Computed values

Q: What does LAK with a full core hole on r2SCAN geometries give for an O atom (neighbours Ga at 1.87 Å (which has 4 O), Ga at 1.91 Å (5 O), Zn at 2.02 Å (4 O)) in In-Ga-Zn oxide (amorphous, 1:1:4 metal atomic ratio) (sample 6, generated by quenching, no defect introduced, smeared by 1 eV, energy axis anchored to the peak position measured for ZnO) (remark: not checked against measurements; a learned potential made the glass)?
A: The peak cross-section of the O K-edge absorption (1st of 2 peaks) is 1.17 Mb and the peak cross-section of the O K-edge absorption (2nd of 2 peaks) is 0.51 Mb.

Task: estimate the r2SCAN with half a core hole result for an O atom (neighbours Ga at 1.84 Å (which has 4 O), Ga at 1.98 Å (5 O), Ga at 2.00 Å (5 O)) in amorphous Ga-Zn oxide (Ga:Zn = 5:1) (defect-free, quenched sample 5, 1 eV broadening, energy scale calibrated to ZnO's measured peak) (remark: not checked against measurements; a learned potential made the glass).
Answer: peak cross-section of the O K-edge absorption (1st of 2 peaks) 1.32 Mb and peak cross-section of the O K-edge absorption (2nd of 2 peaks) 0.77 Mb

Task: estimate the r2SCAN with a full core hole result for an O atom (neighbours Ga at 1.91 Å (which has 4 O), In at 2.25 Å (5 O), In at 2.26 Å (5 O), In at 2.53 Å (6 O); 3.18 Å from the defect) at an O vacancy (charge +2; the missing O was bonded to 2 In and 2 Ga; nearest metals Ga at 2.3 Å, In at 2.3 Å, Ga at 2.4 Å, In at 2.6 Å and Ga at 3.4 Å) in amorphous In-Ga-O with In:Ga = 3:1 (spectral broadening 1 eV, measured ZnO peak used as the energy calibration standard) (remark: not checked against measurements; a learned potential made the glass; includes a lasting rearrangement of the glass).
Answer: peak cross-section of the O K-edge absorption (1st of 2 peaks) 1.33 Mb and peak cross-section of the O K-edge absorption (2nd of 2 peaks) 0.71 Mb

Task: estimate the LAK with a full core hole on r2SCAN geometries result for an O atom (neighbours Zn at 2.02 Å (which has 4 O), In at 2.12 Å (5 O), In at 2.16 Å (5 O), Zn at 2.26 Å (4 O); 1.61 Å from the defect) at an O vacancy (charge +2; the missing O was bonded to 2 In and 2 Zn; nearest metals Zn at 2.1 Å, Zn at 2.2 Å, In at 2.3 Å, In at 2.8 Å and In at 3.3 Å) in amorphous In-Zn-O with In:Zn = 1:1 (spectral broadening 1 eV, measured ZnO peak used as the energy calibration standard) (remark: not checked against measurements; a learned potential made the glass).
Answer: peak cross-section of the O K-edge absorption (1st of 3 peaks) 1.02 Mb, peak cross-section of the O K-edge absorption (2nd of 3 peaks) 0.95 Mb and peak cross-section of the O K-edge absorption (3rd of 3 peaks) 0.49 Mb

Q: What does r2SCAN with half a core hole give for an O atom (neighbours In at 2.12 Å (which has 5 O), In at 2.13 Å (5 O), In at 2.18 Å (5 O)) in amorphous In-Zn-O with In:Zn = 2:1 (sample 5, generated by quenching, no defect introduced, smeared by 1 eV, energy axis anchored to the peak position measured for ZnO) (remark: not checked against measurements; a learned potential made the glass)?
A: The peak cross-section of the O K-edge absorption (1st of 2 peaks) is 1.05 Mb and the peak cross-section of the O K-edge absorption (2nd of 2 peaks) is 1.13 Mb.

Task: estimate the LAK with a full core hole on r2SCAN geometries result for an O atom (neighbours Ga at 1.83 Å (which has 4 O), Ga at 1.86 Å (5 O), Zn at 2.24 Å (4 O)) in amorphous In-Ga-Zn oxide (In:Ga:Zn = 2:3:1) (defect-free, quenched sample 2, 1 eV broadening, energy scale calibrated to ZnO's measured peak) (remark: not checked against measurements; a learned potential made the glass).
Answer: peak cross-section of the O K-edge absorption (1st of 2 peaks) 1.07 Mb and peak cross-section of the O K-edge absorption (2nd of 2 peaks) 0.98 Mb

Task: estimate the LAK with a full core hole on r2SCAN geometries result for an O atom (neighbours Zn at 1.97 Å (which has 4 O), Zn at 1.97 Å (4 O), Zn at 1.98 Å (4 O), Zn at 2.25 Å (4 O); 2.31 Å from the defect) at an O vacancy (charge 0; the missing O was bonded to 4 Zn; nearest metals Zn at 1.7 Å, Zn at 1.8 Å, Zn at 2.0 Å, Zn at 3.1 Å and Zn at 3.3 Å) in amorphous Ga-Zn-O with Ga:Zn = 1:2 (spectral broadening 1 eV, measured ZnO peak used as the energy calibration standard) (remark: not checked against measurements; a learned potential made the glass).
Answer: peak cross-section of the O K-edge absorption (1st of 2 peaks) 0.97 Mb and peak cross-section of the O K-edge absorption (2nd of 2 peaks) 0.57 Mb

Task: estimate the r2SCAN with half a core hole result for an O atom (neighbours Ga at 1.85 Å (which has 4 O), In at 2.21 Å (6 O), In at 2.21 Å (6 O), Ga at 2.22 Å (5 O)) in In-Ga-Zn oxide (amorphous, 3:2:1 metal atomic ratio) (sample 4, generated by quenching, no defect introduced, smeared by 1 eV, energy axis anchored to the peak position measured for ZnO) (remark: not checked against measurements; a learned potential made the glass).
Answer: peak cross-section of the O K-edge absorption (1st of 3 peaks) 0.88 Mb, peak cross-section of the O K-edge absorption (2nd of 3 peaks) 1.12 Mb and peak cross-section of the O K-edge absorption (3rd of 3 peaks) 0.63 Mb

Task: estimate the LAK with a full core hole on r2SCAN geometries result for an O atom (neighbours Zn at 1.99 Å (which has 4 O), In at 2.12 Å (5 O), In at 2.21 Å (5 O), In at 2.25 Å (6 O)) in amorphous In-Ga-Zn oxide (In:Ga:Zn = 2:2:1) (defect-free, quenched sample 5, 1 eV broadening, energy scale calibrated to ZnO's measured peak) (remark: not checked against measurements; a learned potential made the glass).
Answer: peak cross-section of the O K-edge absorption (1st of 3 peaks) 0.98 Mb, peak cross-section of the O K-edge absorption (2nd of 3 peaks) 1.18 Mb and peak cross-section of the O K-edge absorption (3rd of 3 peaks) 0.49 Mb

Task: estimate the LAK with a full core hole on r2SCAN geometries result for an O atom (neighbours Ga at 1.86 Å (which has 4 O), Zn at 1.89 Å (4 O), In at 2.15 Å (6 O)) in In-Ga-Zn oxide (amorphous, 2:1:3 metal atomic ratio) (sample 6, generated by quenching, no defect introduced, smeared by 1 eV, energy axis anchored to the peak position measured for ZnO) (remark: not checked against measurements; a learned potential made the glass).
Answer: peak cross-section of the O K-edge absorption (the only peak) 1.25 Mb

Q: What does r2SCAN with a full core hole give for an O atom (neighbours Ga at 1.84 Å (which has 4 O), In at 2.03 Å (5 O), Zn at 2.07 Å (5 O)) in In-Ga-Zn oxide (amorphous, 1:4:1 metal atomic ratio) (sample 1, generated by quenching, no defect introduced, smeared by 1 eV, energy axis anchored to the peak position measured for ZnO) (remark: not checked against measurements; a learned potential made the glass)?
A: The peak cross-section of the O K-edge absorption (1st of 3 peaks) is 0.97 Mb, the peak cross-section of the O K-edge absorption (2nd of 3 peaks) is 0.81 Mb and the peak cross-section of the O K-edge absorption (3rd of 3 peaks) is 0.77 Mb.

Task: estimate the LAK with a full core hole on r2SCAN geometries result for an O atom (neighbours Ga at 1.89 Å (which has 4 O), Zn at 2.02 Å (4 O), In at 2.27 Å (6 O), In at 2.35 Å (6 O)) in In-Ga-Zn oxide (amorphous, 2:1:1 metal atomic ratio) (sample 6, generated by quenching, no defect introduced, smeared by 1 eV, energy axis anchored to the peak position measured for ZnO) (remark: not checked against measurements; a learned potential made the glass).
Answer: peak cross-section of the O K-edge absorption (1st of 2 peaks) 0.94 Mb and peak cross-section of the O K-edge absorption (2nd of 2 peaks) 0.88 Mb

Task: estimate the LAK with a full core hole on r2SCAN geometries result for an O atom (of a hydroxyl; neighbours Zn at 2.04 Å (which has 4 O), In at 2.17 Å (6 O), In at 2.24 Å (5 O); H at 0.979 Å; 0.98 Å from the defect) at interstitial H (charge +1; as a hydroxyl; nearest metals Zn at 2.5 Å, In at 2.5 Å, In at 2.7 Å, In at 2.7 Å and In at 2.8 Å) in amorphous In-Zn-O with In:Zn = 1:2 (spectral broadening 1 eV, measured ZnO peak used as the energy calibration standard) (remark: not checked against measurements; a learned potential made the glass).
Answer: peak cross-section of the O K-edge absorption (1st of 2 peaks) 1.22 Mb and peak cross-section of the O K-edge absorption (2nd of 2 peaks) 1.18 Mb

Q: What does r2SCAN with a full core hole give for the mean spectrum of 8 random O atoms in amorphous In-Ga-Zn oxide (In:Ga:Zn = 4:1:1) (defect-free, quenched sample 6, 1 eV broadening, energy scale calibrated to ZnO's measured peak) (remark: not checked against measurements; a learned potential made the glass)?
A: The peak cross-section of the O K-edge absorption (the only peak) is 0.95 Mb.

Task: estimate the r2SCAN with half a core hole result for an O atom (neighbours Ga at 1.83 Å (which has 4 O), Ga at 1.86 Å (4 O), In at 2.17 Å (5 O); 2.64 Å from the defect) at an O vacancy (charge 0; the missing O was bonded to 2 In and 2 Ga; nearest metals Ga at 1.5 Å, In at 1.8 Å, In at 2.2 Å, Ga at 2.5 Å and Ga at 3.7 Å) in amorphous In-Ga-O with In:Ga = 1:2 (spectral broadening 1 eV, measured ZnO peak used as the energy calibration standard) (remark: not checked against measurements; a learned potential made the glass).
Answer: peak cross-section of the O K-edge absorption (1st of 4 peaks) 0.76 Mb, peak cross-section of the O K-edge absorption (2nd of 4 peaks) 1.40 Mb, peak cross-section of the O K-edge absorption (3rd of 4 peaks) 0.97 Mb and peak cross-section of the O K-edge absorption (4th of 4 peaks) 0.82 Mb

Q: What does r2SCAN with a full core hole give for an O atom (neighbours Ga at 1.83 Å (which has 4 O), Ga at 1.84 Å (4 O), In at 2.17 Å (5 O)) in amorphous InGaZnO4 (cooled at 270 K/ps) (defect-free, quenched sample 6, 1 eV broadening, energy scale calibrated to ZnO's measured peak) (remark: not checked against measurements; a learned potential made the glass)?
A: The peak cross-section of the O K-edge absorption (1st of 2 peaks) is 0.98 Mb and the peak cross-section of the O K-edge absorption (2nd of 2 peaks) is 1.06 Mb.

Task: estimate the r2SCAN with a full core hole result for an O atom (neighbours Zn at 1.91 Å (which has 4 O), In at 2.04 Å (5 O), In at 2.11 Å (5 O)) in In-Ga-Zn oxide (amorphous, 3:1:2 metal atomic ratio) (sample 5, generated by quenching, no defect introduced, smeared by 1 eV, energy axis anchored to the peak position measured for ZnO) (remark: not checked against measurements; a learned potential made the glass).
Answer: peak cross-section of the O K-edge absorption (1st of 3 peaks) 0.93 Mb, peak cross-section of the O K-edge absorption (2nd of 3 peaks) 0.84 Mb and peak cross-section of the O K-edge absorption (3rd of 3 peaks) 0.59 Mb

Q: What does r2SCAN with a full core hole give for an O atom (neighbours Ga at 1.94 Å (which has 4 O), Ga at 1.97 Å (5 O), In at 2.04 Å (4 O)) in amorphous In-Ga-O with In:Ga = 1:1 (sample 7, generated by quenching, no defect introduced, smeared by 1 eV, energy axis anchored to the peak position measured for ZnO) (remark: not checked against measurements; a learned potential made the glass)?
A: The peak cross-section of the O K-edge absorption (1st of 3 peaks) is 0.94 Mb, the peak cross-section of the O K-edge absorption (2nd of 3 peaks) is 0.61 Mb and the peak cross-section of the O K-edge absorption (3rd of 3 peaks) is 0.84 Mb.

Task: estimate the r2SCAN with a full core hole result for an O atom (neighbours Ga at 1.84 Å (which has 4 O), In at 2.13 Å (5 O), In at 2.18 Å (6 O); 2.51 Å from the defect) at an O vacancy (charge 0; the missing O was bonded to 1 In and 2 Ga; nearest metals Ga at 1.5 Å, Ga at 1.7 Å, In at 2.2 Å, Ga at 3.5 Å and Ga at 3.6 Å) in amorphous In-Ga-O with In:Ga = 1:5 (spectral broadening 1 eV, measured ZnO peak used as the energy calibration standard) (remark: not checked against measurements; a learned potential made the glass).
Answer: peak cross-section of the O K-edge absorption (1st of 3 peaks) 1.35 Mb, peak cross-section of the O K-edge absorption (2nd of 3 peaks) 0.79 Mb and peak cross-section of the O K-edge absorption (3rd of 3 peaks) 0.70 Mb

Q: What does LAK with a full core hole on r2SCAN geometries give for an O atom (neighbours In at 2.08 Å (which has 5 O), In at 2.11 Å (5 O), In at 2.18 Å (6 O); 2.24 Å from the defect) at an O vacancy (charge +2; the missing O was bonded to 3 In; nearest metals In at 2.2 Å, In at 2.3 Å, In at 2.5 Å, In at 3.4 Å and In at 3.4 Å) in amorphous In-Ga-O with In:Ga = 2:1 (spectral broadening 1 eV, measured ZnO peak used as the energy calibration standard) (remark: not checked against measurements; a learned potential made the glass)?
A: The peak cross-section of the O K-edge absorption (1st of 3 peaks) is 1.21 Mb, the peak cross-section of the O K-edge absorption (2nd of 3 peaks) is 0.65 Mb and the peak cross-section of the O K-edge absorption (3rd of 3 peaks) is 0.57 Mb.

Task: estimate the r2SCAN with a full core hole result for an O atom (neighbours Zn at 1.96 Å (which has 4 O), Zn at 1.97 Å (4 O), Zn at 1.97 Å (4 O), Zn at 2.00 Å (4 O)) in amorphous Ga-Zn-O with Ga:Zn = 1:5 (1 eV broadening applied, energies calibrated with the experimental ZnO peak, for defect-free quenched realization 7 after reorganising to a lower-energy structure) (remark: not checked against measurements; a learned potential made the glass).
Answer: peak cross-section of the O K-edge absorption (1st of 3 peaks) 0.96 Mb, peak cross-section of the O K-edge absorption (2nd of 3 peaks) 0.98 Mb and peak cross-section of the O K-edge absorption (3rd of 3 peaks) 0.56 Mb

Task: estimate the r2SCAN with a full core hole result for an O atom (neighbours Zn at 1.96 Å (which has 4 O), Zn at 1.98 Å (4 O), Zn at 2.01 Å (5 O), In at 2.13 Å (5 O)) in In-Ga-Zn oxide (amorphous, 5:1:6 metal atomic ratio) (sample 6, generated by quenching, no defect introduced, smeared by 1 eV, energy axis anchored to the peak position measured for ZnO) (remark: not checked against measurements; a learned potential made the glass).
Answer: peak cross-section of the O K-edge absorption (1st of 3 peaks) 1.01 Mb, peak cross-section of the O K-edge absorption (2nd of 3 peaks) 1.05 Mb and peak cross-section of the O K-edge absorption (3rd of 3 peaks) 0.38 Mb

Task: estimate the r2SCAN with half a core hole result for an O atom (neighbours Ga at 1.87 Å (which has 4 O), Ga at 1.87 Å (4 O), Zn at 1.92 Å (4 O); 3.9 Å from the defect) at an O vacancy (charge 0; the missing O was bonded to 3 Ga; nearest metals Ga at 1.4 Å, Ga at 2.2 Å, Ga at 2.8 Å, Zn at 3.3 Å and Ga at 3.3 Å) in amorphous Ga-Zn oxide (Ga:Zn = 2:1) (1 eV broadening, energy scale calibrated to ZnO's measured peak) (remark: not checked against measurements; a learned potential made the glass).
Answer: peak cross-section of the O K-edge absorption (1st of 5 peaks) 1.06 Mb, peak cross-section of the O K-edge absorption (2nd of 5 peaks) 1.05 Mb, peak cross-section of the O K-edge absorption (3rd of 5 peaks) 0.76 Mb, peak cross-section of the O K-edge absorption (4th of 5 peaks) 0.77 Mb and peak cross-section of the O K-edge absorption (5th of 5 peaks) 0.68 Mb

Q: What does LAK with a full core hole on r2SCAN geometries give for an O atom (neighbours In at 2.17 Å (which has 5 O), In at 2.20 Å (5 O), In at 2.29 Å (5 O), In at 2.45 Å (5 O); 2.4 Å from the defect) at an O vacancy (charge +2; the missing O was bonded to 3 In; nearest metals In at 2.5 Å, In at 2.6 Å, In at 2.6 Å, In at 3.4 Å and In at 3.4 Å) in amorphous In-Zn oxide (In:Zn = 5:1) (1 eV broadening, energy scale calibrated to ZnO's measured peak) (remark: not checked against measurements; a learned potential made the glass)?
A: The peak cross-section of the O K-edge absorption (1st of 3 peaks) is 1.40 Mb, the peak cross-section of the O K-edge absorption (2nd of 3 peaks) is 0.62 Mb and the peak cross-section of the O K-edge absorption (3rd of 3 peaks) is 0.36 Mb.

Q: What does r2SCAN with a full core hole give for an O atom (neighbours In at 2.05 Å (which has 5 O), In at 2.09 Å (6 O), In at 2.10 Å (4 O); 2.18 Å from the defect) at an O vacancy (charge +2; the missing O was bonded to 4 In; nearest metals In at 2.2 Å, In at 2.4 Å, In at 2.7 Å, In at 2.8 Å and In at 3.5 Å) in In-Ga-Zn oxide (amorphous, 10:1:1 metal atomic ratio) (spectral broadening 1 eV, measured ZnO peak used as the energy calibration standard) (remark: not checked against measurements; a learned potential made the glass)?
A: The peak cross-section of the O K-edge absorption (1st of 5 peaks) is 0.97 Mb, the peak cross-section of the O K-edge absorption (2nd of 5 peaks) is 0.53 Mb, the peak cross-section of the O K-edge absorption (3rd of 5 peaks) is 0.65 Mb, the peak cross-section of the O K-edge absorption (4th of 5 peaks) is 0.52 Mb and the peak cross-section of the O K-edge absorption (5th of 5 peaks) is 0.50 Mb.

Task: estimate the r2SCAN with a full core hole result for an O atom (of a hydroxyl; neighbours In at 2.17 Å (which has 5 O), In at 2.26 Å (6 O), Zn at 2.26 Å (5 O); H at 0.971 Å; 0.97 Å from the defect) at interstitial H (charge +1; as a hydroxyl; nearest metals In at 2.6 Å, Zn at 2.7 Å, In at 2.8 Å, Zn at 2.9 Å and In at 3.0 Å) in In-Ga-Zn oxide (amorphous, 1:2:1 metal atomic ratio) (spectral broadening 1 eV, measured ZnO peak used as the energy calibration standard) (remark: not checked against measurements; a learned potential made the glass).
Answer: peak cross-section of the O K-edge absorption (1st of 3 peaks) 1.35 Mb, peak cross-section of the O K-edge absorption (2nd of 3 peaks) 0.60 Mb and peak cross-section of the O K-edge absorption (3rd of 3 peaks) 0.50 Mb

Task: estimate the r2SCAN with half a core hole result for an O atom (neighbours Ga at 1.88 Å (which has 5 O), Zn at 2.04 Å (4 O), In at 2.18 Å (4 O), In at 2.25 Å (6 O); 2.43 Å from the defect) at an O vacancy (charge +2; the missing O was bonded to 2 In and 1 Zn; nearest metals In at 1.7 Å, In at 2.4 Å, Zn at 2.8 Å, Ga at 3.1 Å and Zn at 3.5 Å) in In-Ga-Zn oxide (amorphous, 2:1:2 metal atomic ratio) (spectral broadening 1 eV, measured ZnO peak used as the energy calibration standard) (remark: not checked against measurements; a learned potential made the glass).
Answer: peak cross-section of the O K-edge absorption (1st of 2 peaks) 1.18 Mb and peak cross-section of the O K-edge absorption (2nd of 2 peaks) 1.38 Mb

Task: estimate the r2SCAN with half a core hole result for an O atom (neighbours Zn at 1.84 Å (which has 3 O), Zn at 1.89 Å (4 O), In at 2.07 Å (5 O); 2.65 Å from the defect) at an O vacancy (charge 0; the missing O was bonded to 3 In and 1 Zn; nearest metals In at 1.8 Å, In at 2.1 Å, Zn at 2.4 Å, In at 2.4 Å and Ga at 2.9 Å) in In-Ga-Zn oxide (amorphous, 3:1:1 metal atomic ratio) (spectral broadening 1 eV, measured ZnO peak used as the energy calibration standard) (remark: not checked against measurements; a learned potential made the glass).
Answer: peak cross-section of the O K-edge absorption (1st of 4 peaks) 1.13 Mb, peak cross-section of the O K-edge absorption (2nd of 4 peaks) 0.57 Mb, peak cross-section of the O K-edge absorption (3rd of 4 peaks) 0.38 Mb and peak cross-section of the O K-edge absorption (4th of 4 peaks) 0.62 Mb

Q: What does LAK with a full core hole on r2SCAN geometries give for an O atom (neighbours In at 2.10 Å (which has 4 O), In at 2.17 Å (5 O), In at 2.24 Å (6 O), In at 2.41 Å (5 O); 2.57 Å from the defect) at an O vacancy (charge +2; the missing O was bonded to 3 In; nearest metals In at 2.2 Å, In at 2.4 Å, In at 2.6 Å, In at 3.0 Å and In at 3.4 Å) in amorphous In2O3 (1 eV broadening, energy scale calibrated to ZnO's measured peak) (remark: not checked against measurements; a learned potential made the glass)?
A: The peak cross-section of the O K-edge absorption (the only peak) is 1.22 Mb.

Q: What does r2SCAN with a full core hole give for an O atom (neighbours Ga at 1.85 Å (which has 4 O), Ga at 2.00 Å (6 O), Zn at 2.04 Å (4 O), Zn at 2.18 Å (3 O); 2.87 Å from the defect) at an O vacancy (charge 0; the missing O was bonded to 1 Ga and 2 Zn; nearest metals Zn at 1.4 Å, Ga at 1.7 Å, Zn at 1.9 Å, Ga at 3.1 Å and Ga at 3.4 Å) in amorphous Ga-Zn-O with Ga:Zn = 1:1 (spectral broadening 1 eV, measured ZnO peak used as the energy calibration standard) (remark: not checked against measurements; a learned potential made the glass)?
A: The peak cross-section of the O K-edge absorption (1st of 2 peaks) is 1.19 Mb and the peak cross-section of the O K-edge absorption (2nd of 2 peaks) is 0.90 Mb.

Q: What does r2SCAN with a full core hole give for an O atom (neighbours Ga at 1.85 Å (which has 4 O), Zn at 1.99 Å (3 O), Zn at 2.07 Å (3 O), Zn at 2.10 Å (4 O); 2.45 Å from the defect) at an O vacancy (charge 0; the missing O was bonded to 1 Ga and 3 Zn; nearest metals Ga at 1.4 Å, Zn at 1.7 Å, Zn at 1.7 Å, Zn at 2.3 Å and Zn at 3.3 Å) in In-Ga-Zn oxide (amorphous, 1:1:2 metal atomic ratio) (spectral broadening 1 eV, measured ZnO peak used as the energy calibration standard) (remark: not checked against measurements; a learned potential made the glass)?
A: The peak cross-section of the O K-edge absorption (the only peak) is 1.10 Mb.